r2SCAN gives a (011)-oriented surface of Pd₅TlSb₃ (space group Cmcm) (remark: perhaps lowered by a distortion) a specific surface energy of 0.69 J/m².

r²SCANh predicts that Cu₂CdIn₂Se₅ (space group Cm) has a calculated E_g of 0.49 eV.

r2SCAN gives the (110) surface of CaGa2O4 (space group Pna21) a specific surface energy of 0.95 J/m².

r2SCAN predicts that a (011)-oriented surface of Ag₁₆Cu₈NiO₄(PO₄)₇ (space group P1) (remark: perhaps lowered by a distortion) has a specific surface energy of 0.51 J/m².

r2SCAN predicts that HoFeCo (space group Imma) (remark: 4f moments left out) has a maximum magnetic moment on an individual atom of 2.66 μB, a volume magnetization μ_0M of 0.78 T, an absolute DOS spin polarization at E_F of 39 % and an energetic preference for ferromagnetism over the lowest-lying alternative ordering of 109 meV per magnetic atom.

r2SCAN gives PtCr₇N₁₆ (space group Amm2) a maximum magnetic moment on an individual atom of 1.73 μB, a volume magnetization μ_0M of 0.10 T and an absolute DOS spin polarization at E_F of 2 %.

G0W0 from r²SCAN predicts that ordered Mg₀.₅Hg₀.₅Se (space group I-42d) has a quasi-particle gap from single-shot GW of 2.01 eV.

r2SCAN predicts that TaMoO5 (space group C2/c) has a volumetric mass density of 7.01 g/cm³, an E_hull (compound itself excluded from the hull) of 96 meV per atom and a cohesion energy of 6.48 eV/atom.